ordered ZnGe$_{0.5}$Si$_{0.5}$As$_{2}$ [I$\bar{4}$2m, No. 121] by r2SCAN -> ratio of bulk modulus to shear modulus 1.62, longitudinal sound velocity v$_{L}$ 5.16 km s⁻¹, transverse acoustic velocity 3.00 km s⁻¹, mean sound speed 3.33 km s⁻¹, Debye temperature T$_{D}$ 354 K, glass limit of κ$_{lat}$ 0.79 W/(m·K)
AuVO$_{4}$ [Cc, No. 9] by r²SCAN+rVV10 -> ratio of bulk modulus to shear modulus 2.37, longitudinal sound velocity v$_{L}$ 2.93 km s⁻¹, transverse acoustic velocity 1.52 km s⁻¹, mean sound speed 1.70 km s⁻¹, Debye temperature T$_{D}$ 206 K, glass limit of κ$_{lat}$ 0.55 W/(m·K)
Sr$_{2}$PtCu$_{3}$ [Pmm2, No. 25] by r2SCAN (remark: metallic, and in good metals electrons carry most of the heat) -> ratio of bulk modulus to shear modulus 2.21, longitudinal sound velocity v$_{L}$ 3.72 km s⁻¹, transverse acoustic velocity 1.98 km s⁻¹, mean sound speed 2.21 km s⁻¹, Debye temperature T$_{D}$ 234 K, glass limit of κ$_{lat}$ 0.54 W/(m·K)
RbAg$_{3}$Se$_{2}$ [C2/m, No. 12] by r2SCAN -> ratio of bulk modulus to shear modulus 2.66, longitudinal sound velocity v$_{L}$ 2.80 km s⁻¹, transverse acoustic velocity 1.40 km s⁻¹, mean sound speed 1.57 km s⁻¹, Debye temperature T$_{D}$ 160 K, glass limit of κ$_{lat}$ 0.36 W/(m·K)
Sc$_{4}$MgAg$_{5}$ [P4/mmm, No. 123] by r2SCAN (remark: metallic, and in good metals electrons carry most of the heat) -> ratio of bulk modulus to shear modulus 2.49, longitudinal sound velocity v$_{L}$ 4.51 km s⁻¹, transverse acoustic velocity 2.31 km s⁻¹, mean sound speed 2.59 km s⁻¹, Debye temperature T$_{D}$ 286 K, glass limit of κ$_{lat}$ 0.70 W/(m·K)
lanarkite (monobasic lead sulfate) by r2SCAN -> ratio of bulk modulus to shear modulus 3.00, longitudinal sound velocity v$_{L}$ 3.05 km s⁻¹, transverse acoustic velocity 1.47 km s⁻¹, mean sound speed 1.65 km s⁻¹, Debye temperature T$_{D}$ 196 K, glass limit of κ$_{lat}$ 0.53 W/(m·K)
CoGaCrO$_{4}$ [P4$_{1}$22, No. 91] by r²SCAN+U -> ratio of bulk modulus to shear modulus 2.54, longitudinal sound velocity v$_{L}$ 7.51 km s⁻¹, transverse acoustic velocity 3.81 km s⁻¹, mean sound speed 4.27 km s⁻¹, Debye temperature T$_{D}$ 585 K, glass limit of κ$_{lat}$ 1.8 W/(m·K)
CaAu$_{4}$Bi$_{4}$ [I4/m, No. 87] by r²SCAN+rVV10 (remark: metallic, and in good metals electrons carry most of the heat) -> ratio of bulk modulus to shear modulus 5.85, longitudinal sound velocity v$_{L}$ 2.40 km s⁻¹, transverse acoustic velocity 0.90 km s⁻¹, mean sound speed 1.02 km s⁻¹, Debye temperature T$_{D}$ 102 K, glass limit of κ$_{lat}$ 0.26 W/(m·K)
Ca$_{2}$Au$_{2}$Zn$_{15}$ [R$\bar{3}$m, No. 166] by r2SCAN (remark: metallic, and in good metals electrons carry most of the heat) -> ratio of bulk modulus to shear modulus 2.10, longitudinal sound velocity v$_{L}$ 4.19 km s⁻¹, transverse acoustic velocity 2.26 km s⁻¹, mean sound speed 2.52 km s⁻¹, Debye temperature T$_{D}$ 297 K, glass limit of κ$_{lat}$ 0.76 W/(m·K)
K$_{4}$MnRu$_{4}$(CO$_{3}$)$_{8}$·8H$_{2}$O [P$\bar{1}$, No. 2] by r²SCAN+U+rVV10 -> ratio of bulk modulus to shear modulus 2.59, longitudinal sound velocity v$_{L}$ 4.04 km s⁻¹, transverse acoustic velocity 2.04 km s⁻¹, mean sound speed 2.29 km s⁻¹, Debye temperature T$_{D}$ 308 K, glass limit of κ$_{lat}$ 0.92 W/(m·K)
LaRuIrP$_{2}$ [I$\bar{4}$m2, No. 119] by r2SCAN (remark: metallic, and in good metals electrons carry most of the heat) -> ratio of bulk modulus to shear modulus 2.89, longitudinal sound velocity v$_{L}$ 4.67 km s⁻¹, transverse acoustic velocity 2.27 km s⁻¹, mean sound speed 2.55 km s⁻¹, Debye temperature T$_{D}$ 290 K, glass limit of κ$_{lat}$ 0.75 W/(m·K)
Ho3Ru2Ge3 [Cmcm] by r2SCAN (remark: metallic, and in good metals electrons carry most of the heat) -> ratio of bulk modulus to shear modulus 1.81, longitudinal sound velocity v$_{L}$ 4.51 km s⁻¹, transverse acoustic velocity 2.54 km s⁻¹, mean sound speed 2.83 km s⁻¹, Debye temperature T$_{D}$ 312 K, glass limit of κ$_{lat}$ 0.73 W/(m·K)
C$_{24}$H$_{20}$N$_{4}$O$_{4}$ [P$\bar{1}$, No. 2] by r²SCAN+rVV10 -> ratio of bulk modulus to shear modulus 2.62, longitudinal sound velocity v$_{L}$ 4.16 km s⁻¹, transverse acoustic velocity 2.10 km s⁻¹, mean sound speed 2.35 km s⁻¹, Debye temperature T$_{D}$ 334 K, glass limit of κ$_{lat}$ 1.1 W/(m·K)
Tl$_{2}$AgCuSe$_{4}$ [I$\bar{4}$, No. 82] by r²SCAN+rVV10 (remark: metallic, and in good metals electrons carry most of the heat) -> ratio of bulk modulus to shear modulus 3.72, longitudinal sound velocity v$_{L}$ 3.25 km s⁻¹, transverse acoustic velocity 1.45 km s⁻¹, mean sound speed 1.63 km s⁻¹, Debye temperature T$_{D}$ 162 K, glass limit of κ$_{lat}$ 0.38 W/(m·K)
PrCdGa [P$\bar{6}$2m, No. 189] by r2SCAN (remark: metallic, and in good metals electrons carry most of the heat) -> ratio of bulk modulus to shear modulus 1.54, longitudinal sound velocity v$_{L}$ 4.08 km s⁻¹, transverse acoustic velocity 2.41 km s⁻¹, mean sound speed 2.67 km s⁻¹, Debye temperature T$_{D}$ 275 K, glass limit of κ$_{lat}$ 0.59 W/(m·K)
Mg2Ti3O8 [P63mc] by r2SCAN -> ratio of bulk modulus to shear modulus 2.19, longitudinal sound velocity v$_{L}$ 8.09 km s⁻¹, transverse acoustic velocity 4.31 km s⁻¹, mean sound speed 4.81 km s⁻¹, Debye temperature T$_{D}$ 646 K, glass limit of κ$_{lat}$ 1.9 W/(m·K)
V$_{2}$CSe$_{2}$ [P$\bar{3}$m1, No. 164] by r²SCAN+rVV10 (remark: metallic, and in good metals electrons carry most of the heat) -> ratio of bulk modulus to shear modulus 1.45, longitudinal sound velocity v$_{L}$ 4.68 km s⁻¹, transverse acoustic velocity 2.81 km s⁻¹, mean sound speed 3.10 km s⁻¹, Debye temperature T$_{D}$ 376 K, glass limit of κ$_{lat}$ 0.95 W/(m·K)
Ta2CTeSe [P3m1] by r²SCAN+rVV10 (remark: metallic, and in good metals electrons carry most of the heat) -> ratio of bulk modulus to shear modulus 1.39, longitudinal sound velocity v$_{L}$ 3.59 km s⁻¹, transverse acoustic velocity 2.18 km s⁻¹, mean sound speed 2.41 km s⁻¹, Debye temperature T$_{D}$ 271 K, glass limit of κ$_{lat}$ 0.63 W/(m·K)
Rb2Ag2GeS4 [C2/c] by r²SCAN+rVV10 -> ratio of bulk modulus to shear modulus 2.14, longitudinal sound velocity v$_{L}$ 3.06 km s⁻¹, transverse acoustic velocity 1.64 km s⁻¹, mean sound speed 1.83 km s⁻¹, Debye temperature T$_{D}$ 185 K, glass limit of κ$_{lat}$ 0.41 W/(m·K)
beryllium diphosphide (BeP$_{2}$) [C2/c, No. 15] by r2SCAN -> ratio of bulk modulus to shear modulus 1.22, longitudinal sound velocity v$_{L}$ 8.92 km s⁻¹, transverse acoustic velocity 5.58 km s⁻¹, mean sound speed 6.15 km s⁻¹, Debye temperature T$_{D}$ 730 K, glass limit of κ$_{lat}$ 1.8 W/(m·K)
Ti$_{6}$CuGa$_{5}$ [Cmmm, No. 65] by r2SCAN (remark: metallic, and in good metals electrons carry most of the heat) -> ratio of bulk modulus to shear modulus 1.90, longitudinal sound velocity v$_{L}$ 5.79 km s⁻¹, transverse acoustic velocity 3.22 km s⁻¹, mean sound speed 3.58 km s⁻¹, Debye temperature T$_{D}$ 430 K, glass limit of κ$_{lat}$ 1.1 W/(m·K)
NiRu$_{3}$P$_{8}$ [P2/m, No. 10] by r2SCAN (remark: metallic, and in good metals electrons carry most of the heat) -> ratio of bulk modulus to shear modulus 1.49, longitudinal sound velocity v$_{L}$ 7.69 km s⁻¹, transverse acoustic velocity 4.57 km s⁻¹, mean sound speed 5.06 km s⁻¹, Debye temperature T$_{D}$ 620 K, glass limit of κ$_{lat}$ 1.6 W/(m·K)
SnNb3S6 [P63/mcm] by r2SCAN (remark: metallic, and in good metals electrons carry most of the heat) -> ratio of bulk modulus to shear modulus 1.46, longitudinal sound velocity v$_{L}$ 5.18 km s⁻¹, transverse acoustic velocity 3.10 km s⁻¹, mean sound speed 3.43 km s⁻¹, Debye temperature T$_{D}$ 369 K, glass limit of κ$_{lat}$ 0.82 W/(m·K)
NiAuF [Pmn2$_{1}$, No. 31] by r2SCAN (remark: metallic, and in good metals electrons carry most of the heat) -> ratio of bulk modulus to shear modulus 2.06, longitudinal sound velocity v$_{L}$ 3.24 km s⁻¹, transverse acoustic velocity 1.76 km s⁻¹, mean sound speed 1.96 km s⁻¹, Debye temperature T$_{D}$ 240 K, glass limit of κ$_{lat}$ 0.63 W/(m·K)